Calculations on CaMn2O4 [Fddd] with a study of an altermagnet's splitting in HSE06 (with r2SCAN's k-mesh correction) (remark: from a coarse k-mesh) yield a HSE06 mean altermagnetic band splitting of 0.077 eV.
Calculations on AgCo₂SeCl₃ [R3̄m, #166] with a test of r2SCAN's magnetic order (no splitting calculated) yield a HSE06 mean altermagnetic band splitting of 0.000 eV.
Calculations on Cu₂ZnO₃ [I4̄m2, #119] with a test of r2SCAN's magnetic order (no splitting calculated) yield a HSE06 mean altermagnetic band splitting of 0.000 eV.
With a test of r2SCAN+U+rVV10's magnetic order (no splitting calculated), we obtain for K₂VBr₄F₂ [I4/mmm, #139] a HSE06 mean altermagnetic band splitting of 0.000 eV.
With a study of an altermagnet's splitting in HSE06 (with r2SCAN's k-mesh correction), we obtain for AgNi₂F₆ [P2₁/c, #14] (remark: from a coarse k-mesh) a HSE06 mean altermagnetic band splitting of 0.030 eV.
Calculations on beta-lithium iron phosphate with a study of an altermagnet's splitting in HSE06 (with r2SCAN+U's k-mesh correction) yield a HSE06 mean altermagnetic band splitting of 0.002 eV.
Calculations on KRuF₄ [P2₁/c, #14] with a test of r2SCAN's magnetic order (no splitting calculated) yield a HSE06 mean altermagnetic band splitting of 0.000 eV.
With a study of an altermagnet's splitting in HSE06 (with r2SCAN's k-mesh correction), we obtain for NaMn₂CuAs₂ [I4₁md, #109] (remark: from a coarse k-mesh) a HSE06 mean altermagnetic band splitting of 0.149 eV.
Calculations on SrCaMnN3 [Cc] with a test of r2SCAN's magnetic order (no splitting calculated) yield a HSE06 mean altermagnetic band splitting of 0.000 eV.
Calculations on potassium vanadium trifluoride (KVF₃) [I4/mcm, #140] with HSE06 yield a HSE06 mean altermagnetic band splitting of 0.000 eV.
Calculations on K₂CrO₃ [Cmc2₁, #36] with a test of r2SCAN's magnetic order (no splitting calculated) yield a HSE06 mean altermagnetic band splitting of 0.000 eV.
With a test of r2SCAN+U's magnetic order (no splitting calculated), we obtain for Ni2SiO4 [Pnma] a HSE06 mean altermagnetic band splitting of 0.000 eV.
Calculations on vanadium oxydibromide (VOBr₂) [Imm2, #44] with a test of r2SCAN+U+rVV10's magnetic order (no splitting calculated) yield a HSE06 mean altermagnetic band splitting of 0.000 eV.
Calculations on Ti2O3 [C2/c] with a test of r2SCAN+U's magnetic order (no splitting calculated) yield a HSE06 mean altermagnetic band splitting of 0.000 eV.
With a study of an altermagnet's splitting in HSE06 (with r2SCAN+U's k-mesh correction), we obtain for MnFeF4 [I41md] a HSE06 mean altermagnetic band splitting of 0.020 eV.
Calculations on MnFeF₆ [C2/c, #15] with a study of an altermagnet's splitting in HSE06 (with r2SCAN's k-mesh correction) (remark: from a coarse k-mesh) yield a HSE06 mean altermagnetic band splitting of 0.111 eV.
Calculations on NiCo2O2F4 [P42/mnm] with a test of r2SCAN+U's magnetic order (no splitting calculated) yield a HSE06 mean altermagnetic band splitting of 0.000 eV.
With a study of an altermagnet's splitting in HSE06 (with r2SCAN+U's k-mesh correction), we obtain for perovskite NaCoF₃ a HSE06 mean altermagnetic band splitting of 0.002 eV.
Calculations on BeFeF5 [C2/c] with a study of an altermagnet's splitting in HSE06 (with r2SCAN+U's k-mesh correction) yield a HSE06 mean altermagnetic band splitting of 0.031 eV.
Calculations on FeTaO4 [I41md] with a study of an altermagnet's splitting in HSE06 (with r2SCAN+rVV10's k-mesh correction) (remark: from a coarse k-mesh) yield a HSE06 mean altermagnetic band splitting of 0.131 eV.
With a test of r2SCAN+U's magnetic order (no splitting calculated), we obtain for Li₂Fe₃RuO₈ [C2/m, #12] a HSE06 mean altermagnetic band splitting of 0.000 eV.
Calculations on LiMn₂AgAs₂ [P4₂22, #93] with a study of an altermagnet's splitting in HSE06 (with r2SCAN's k-mesh correction) (remark: from a coarse k-mesh) yield a HSE06 mean altermagnetic band splitting of 0.102 eV.
Calculations on iron antimonate (FeSbO₄) [I4₁md, #109] with a study of an altermagnet's splitting in HSE06 (with r2SCAN+U's k-mesh correction) (remark: from a coarse k-mesh) yield a HSE06 mean altermagnetic band splitting of 0.160 eV.
Calculations on FeVO₃(OH) [Cc, #9] with a study of an altermagnet's splitting in HSE06 (with r2SCAN's k-mesh correction) (remark: from a coarse k-mesh) yield a HSE06 mean altermagnetic band splitting of 0.073 eV.